Calculated properties

formula  symmetry  functional  electronic DOS in a window of about ±0.2 eV centered on the Fermi energy [states/eV per atom]
In2AlPSb2  #156  PBE  0.059